Crystal & Space group & Method & Magnetic moment on the silicon atom [μ_B] \\
\hline
Sr8In2Si & Immm & DFT-r2SCAN & -0.06 \\